First-principles data

Q: What does AK13 give for monoclinic Cd₃Hg₂SeTe₄ [Cm, #8]?
A: The theoretical energy gap is 0.68 eV.

Task: estimate the PBEsol+DMFT result for FeMn2CoNi8 [P-31m].
Answer: theoretical energy gap 0.00 eV

Q: What does HSE give for Cu4Pd3In3Sn2 [Cm]?
A: The theoretical energy gap is 0.00 eV.

Task: estimate the BLYP result for Zr5Ti3O4 [Cm].
Answer: theoretical energy gap 0.00 eV

Task: estimate the r²SCAN result for the (100) surface of orthorhombic ordered Ga₀.₅Al₀.₅Sb [Pca2₁, #29] (thickness t = 15.0 Å).
Answer: theoretical energy gap 0.45 eV

Q: What does r²SCAN+SOC give for hexagonal AlMg₃Pt₂Y₃ [P6̄2m, #189]?
A: The theoretical energy gap is 0.00 eV.

Q: What does GGA-PBEsol give for the (100) surface of orthorhombic Ba₂CaS₃ [Immm, #71] (thickness t = 8.6 Å)?
A: The theoretical energy gap is 2.16 eV.

Q: What does HSE06+D3 give for monoclinic Ba₄S₄SeTe₃ [Cm, #8]?
A: The theoretical energy gap is 1.19 eV.

Task: estimate the LDA result for rhombohedral Ag₆AsO₈P [R3, #146].
Answer: theoretical energy gap 0.31 eV

Q: What does BLYP give for monoclinic Ca₂LaNbO₆ [C2/m, #12]?
A: The theoretical energy gap is 3.02 eV.

Q: What does GW (G0W0@PBEsol) give for the (112̄0) surface of rhombohedral AsLaSSr [R3m, #160] (thickness t = 8.6 Å)?
A: The theoretical energy gap is 2.05 eV.

Q: What does HSE give for a 2D sheet of monoclinic BrCoTe [C2/m, #12] (1-layer slab)?
A: The theoretical energy gap is 1.88 eV.

Task: estimate the HISS result for tetragonal ordered Cd₀.₅Hg₀.₅S [P4̄m2, #115].
Answer: theoretical energy gap 1.56 eV

Task: estimate the HSE result for tetragonal Ni₃Pt [I4/mmm, #139].
Answer: theoretical energy gap 0.00 eV

Q: What does r²SCAN give for tetragonal NbSi₂Ta₂Zr [P4mm, #99]?
A: The theoretical energy gap is 0.00 eV.

Task: estimate the HISS result for monoclinic BeS₂Zn [Cm, #8].
Answer: theoretical energy gap 4.51 eV

Q: What does LDA give for TiPtAg [P2/m]?
A: The theoretical energy gap is 0.00 eV.

Q: What does GGA-PBEsol give for a (001)-oriented film of Al (approx. thickness 12 Å, Cu instead of the outermost Al)?
A: The theoretical energy gap is 0.00 eV.

Task: estimate the GGA-PBEsol result for the (11-20) surface of Co4NiCu2 [R-3m] (4.9 Å film).
Answer: theoretical energy gap 0.00 eV

Q: What does HSE give for the (112̄0) surface of rhombohedral RbScTe₂ [R3̄m, #166] (thickness t = 10.6 Å)?
A: The theoretical energy gap is 1.79 eV.

Task: estimate the HSE result for the (110) surface of Sc2Zr2Ag [I4/mmm] (4.5 Å film).
Answer: theoretical energy gap 0.00 eV

Q: What does HSE give for the (100) surface of tetragonal FNbO₃Rb₂ [I4mm, #107] (thickness t = 10.0 Å)?
A: The theoretical energy gap is 1.97 eV.

Q: What does LDA give for monoclinic O₂Pb [C2/m, #12]?
A: The theoretical energy gap is 0.00 eV.
Experiment gives O2Pb (β, P42/mnm) an optical gap of 1.7 eV.

Task: estimate the HISS result for the (112̄0) surface of rhombohedral NaSSeY [R3m, #160] (thickness t = 6.0 Å).
Answer: theoretical energy gap 2.85 eV

Q: What does PBEsol+D3(BJ) give for trigonal Cd₂CsKP₂ [P3̄m1, #164]?
A: The theoretical energy gap is 0.22 eV.

Q: What does optPBE-vdW give for the (112̄0) surface of hexagonal BaPtZn [P6₃/mmc, #194] (thickness t = 8.8 Å)?
A: The theoretical energy gap is 0.00 eV.

Task: estimate the MS-PBEl result for a (10-10) film of Be2Re (about 11 Å thick).
Answer: theoretical energy gap 0.00 eV

Task: estimate the HSE result for the (100) surface of tetragonal Al₄Mo [I4/m, #87] (thickness t = 16.4 Å).
Answer: theoretical energy gap 0.00 eV

Q: What does HSE give for TiSbP3 [Pm]?
A: The theoretical energy gap is 0.00 eV.

Q: What does GGA-PBEsol give for the (100) surface of tetragonal BaBiFS₂ [P4/nmm, #129] (thickness t = 10.5 Å) (remark: doubtful: the gap is so narrow that the bands may be crossed or inverted)?
A: The theoretical energy gap is 0.14 eV.

Q: What does HSE give for the (001) surface of monoclinic AlInPSb [P2₁/m, #11] (thickness t = 9.7 Å)?
A: The theoretical energy gap is 0.00 eV.

Q: What does r²SCAN give for the (110) surface of orthorhombic Ag₃PTe₄ [Pmn2₁, #31] (thickness t = 11.3 Å)?
A: The theoretical energy gap is 0.82 eV.